HfZrO₄ (Pc), pair made of Mg incorporated on the Hf sublattice and an interstitial H atom, overall spin moment 1 μB when the defect charge is 0, 0 μB when it is -1, metastable arrangement when it is -1; HSE06 (remark: one charge is never the lowest (negative U); the host also self-traps holes; from an extrapolated curve; such barriers missed their lab check, and real ones can be far lower); classical barrier to hole trapping by the defect in charge state -1, from configuration-coordinate curves 0.02 eV; Marcus barrier for valence-band hole capture by the -1 charge state 0.02 eV
monoclinic HfO2 (P21/c), Mg on Hf's site next to interstitial H, net spin 1 μB at charge -2 and 0 μB at charge -3, in a metastable form at charge -2; HSE06 (remark: one charge is never the lowest (negative U); the pair isn't bound at some charges; one vibration describes it poorly; the host also self-traps holes; such barriers missed their lab check, and real ones can be far lower); classical barrier to hole trapping by the defect in charge state -3, from configuration-coordinate curves 1.02 eV
wurtzite GaN (P63mc), Zn on Ga's site next to a vacancy of Ga, net spin 1 μB at charge +1 and 0 μB at charge 0; r2SCAN (remark: the same atoms are lower as another defect; such barriers missed their lab check, and real ones can be far lower); classical electron capture barrier at charge +1 from the configuration coordinate diagram 0.68 eV; Marcus barrier for conduction-band electron capture by the +1 charge state 0.95 eV; Marcus barrier for valence-band hole capture by the 0 charge state 0.02 eV
InGaZnO₄ (P2/m), pair made of Li incorporated on the Zn sublattice and N incorporated on the O sublattice, ordered cation arrangement, O site bonded to 2 Ga and 2 Zn at 2.03 Å on average, net magnetization 1 μB (q = -1), 0 μB (q = -2); HSE06 (remark: the pair isn't bound at some charges; from an extrapolated curve; such barriers missed their lab check, and real ones can be far lower); classical barrier to hole trapping by the defect in charge state -2, from configuration-coordinate curves 0.47 eV
hexagonal La₂O₃, Si incorporated on the La sublattice, overall spin moment 1 μB when the defect charge is 0, 0 μB when it is -1, metastable arrangement when it is -1; DD-r2SCAN (remark: one charge is never the lowest (negative U); depends on the cell's size; such barriers missed their lab check, and real ones can be far lower); classical electron capture barrier at charge 0 from the configuration coordinate diagram 0.00 eV; Marcus barrier for conduction-band electron capture by the 0 charge state 0.00 eV
rutile TiO2 (P42/mnm), Pd on Ti's site, net spin 2 μB at charge +2 and 1 μB at charge +1; HISS (remark: the same atoms are lower as another defect; depends on the cell's size; such barriers missed their lab check, and real ones can be far lower); classical electron capture barrier at charge +2 from the configuration coordinate diagram 1.53 eV
beta-Ga2O3 (C2/m), Ca on Ga's site next to interstitial H, on the Ga site with 6 O neighbours at a mean 2.00 Å, net spin 1 μB at charge +1 and 0 μB at charge 0; HSE06 (remark: such barriers missed their lab check, and real ones can be far lower); classical electron capture barrier at charge +1 from the configuration coordinate diagram 0.99 eV
alpha-quartz SiO₂, pair made of C incorporated on the O sublattice and an interstitial Cu atom, overall spin moment 0 μB when the defect charge is +3, 1 μB when it is +2, metastable arrangement when it is +2; DD-r2SCAN (remark: the same atoms are lower as another defect; a lower electronic state was found; the pair isn't bound at some charges; an unsure charge correction; one vibration describes it poorly; such barriers missed their lab check, and real ones can be far lower); classical barrier to hole trapping by the defect in charge state +2, from configuration-coordinate curves 0.30 eV; Marcus barrier for valence-band hole capture by the +2 charge state 0.11 eV
2H-AlN, pair made of Ti incorporated on the Al sublattice and an interstitial H atom, overall spin moment 1 μB when the defect charge is +1, 0 μB when it is 0, metastable arrangement when it is 0; DD-r2SCAN (remark: one charge is never the lowest (negative U); a lower electronic state was found; such barriers missed their lab check, and real ones can be far lower); classical electron capture barrier at charge +1 from the configuration coordinate diagram 0.05 eV; Marcus barrier for conduction-band electron capture by the +1 charge state 0.01 eV
sapphire (Al₂O₃), pair made of an O vacancy defect and an O vacancy defect, M_tot = 1 μ_B at q = -1, M_tot = 0 μ_B at q = -2; r2SCAN (remark: such barriers missed their lab check, and real ones can be far lower); classical electron capture barrier at charge -1 from the configuration coordinate diagram 0.13 eV; Marcus barrier for conduction-band electron capture by the -1 charge state 0.13 eV
cubic Y₂O₃, Hf incorporated on the Y sublattice, at the Y site with 6 O neighbors (average distance 2.28 Å), spin moment 1 μB in the 0 charge state and 0 μB in the -1 charge state, with the 0 charge state in a metastable structure; r2SCAN (remark: such barriers missed their lab check, and real ones can be far lower); classical electron capture barrier at charge 0 from the configuration coordinate diagram 0.23 eV
BN (F4̄3m), B-on-N antisite, M_tot = 0 μ_B at q = +2, M_tot = 1 μ_B at q = +1; DD-r2SCAN (remark: a lower electronic state was found; the spin is unsure; such barriers missed their lab check, and real ones can be far lower); classical barrier to hole trapping by the defect in charge state +1, from configuration-coordinate curves 0.01 eV; Marcus barrier for valence-band hole capture by the +1 charge state 0.02 eV